Calculated properties

At the LAK level, C on O's site in a stack of orthorhombic Hf0.5Zr0.5O2 between TiN(111) electrodes (1.4 Å from the electrode's outer plane at interface 1, at a site bonded to 3 Ti + 1 Zr, 6.3×10¹³ per cm²) (remark: one site in one model; the defect moves or rebonds away from this site; far spins add noise; not checked against measurements) shows a defect formation energy (DFE) at the electrode's E_F, w.r.t. C(graphite) and molecular O₂ of 3.63 eV.
According to r2SCAN meta-GGA, a Ga atom (bonded to 5 O at 1.84 to 2.05 Å) in non-crystalline In–Ga–Zn oxide with [In]:[Ga]:[Zn] = 2:2:1 (quenched structure 7, no defects) (remark: such values missed their lab check; a learned potential made the glass) has a ⁷¹Ga quadrupole coupling C_Q (eQV_zz/h) of -7.7 MHz and an EFG tensor asymmetry of 0.36.
At the RPBE on rescaled rev-vdW-DF2 geometries level, Sb-doped stepped Ir(211) (one dopant atom on the Ir site 4.6 Å below the surface) (remark: the same calculation in rev-vdW-DF2 missed its lab check on pure metals) shows a substitutional incorporation energy (Sb source: gaseous SbH₃ minus 3/2 H₂, Ir sink: crystalline Ir) of 0.41 eV.
According to B3LYP-D4/C-PCM with 12 explicit outer waters, [ZrCl₄(H₂O)₂] in aqueous solution (S = 0 state in an octahedral environment) has an average bond distance r(Zr–Cl) of 2.473 Å, an average Zr–O distance to the coordinated water molecules of 2.162 Å, a count of donated hydrogen bonds to outer-sphere water of 4 and a n_HB accepted from outer-shell waters of 3.
According to r2SCAN meta-GGA, an O atom (bonded to 3 In and 1 Zn; 3.73 Å from the defect) at interstitial H (charge -1; as a hydroxyl; nearest metals In at 2.6 Å, In at 2.6 Å, In at 3.2 Å, Ga at 3.3 Å and Zn at 3.7 Å) in non-crystalline In–Ga–Zn oxide with [In]:[Ga]:[Zn] = 3:1:1 (remark: such values missed their lab check; a learned potential made the glass; metals trap two of the electrons, and in HSE06 such forms are almost never as stable as charge +1) has a ¹⁷O quadrupole coupling C_Q (eQV_zz/h) of -1.59 MHz and an EFG tensor asymmetry of 0.40.
According to r2SCAN+rVV10, pseudomorphic Rh/Mo(110) (remark: this method missed its lab check on wetting) has a differential formation energy per atom of monolayer 1, unstrained bulk metal reference (wetting if negative) of -0.60 eV, a ΔE per atom for adding monolayer 2 from unstrained bulk metal of 0.44 eV, a ΔE per atom for adding monolayer 3 from unstrained bulk metal of 0.22 eV, a Δγ = (E_ML/sub − E_sub − N E_bulk)/A of -1.37 J m⁻², a first-layer binding energy per atom with respect to isolated gas-phase atoms (positive if bound) of 6.38 eV and an overlayer-to-subsurface energy difference per atom, E_sub − E_surf, for the first ML capped by one substrate layer of 0.68 eV.
At the optB88-vdW//rev-vdW-DF2 level, the reaction CH3CH(CH3)OH* → CH3CH(CH3)O* + H* on Ru(0001) (remark: the same calculation in rev-vdW-DF2 missed its lab check) shows a barrier height from the adsorbed reactant to the transition state of 0.75 eV and a transition-state level on the energy profile, with the gas-phase reactant as zero of -0.22 eV.
According to HSE06 hybrid DFT, the point defect V_Hf in monoclinic HfO₂ [#14] (most stable configuration of each charge state) (remark: a doubtful state; not checked against measurements) has a dE_f/dε_∥ ((001) biaxial strain, tension positive, charge state -4, E_F = E_VBM) of -297 meV/% and a first derivative of the defect formation energy with respect to tensile strain, [100] uniaxial stress, q = -4, Fermi level pinned at the top of the valence band of -201 meV/%.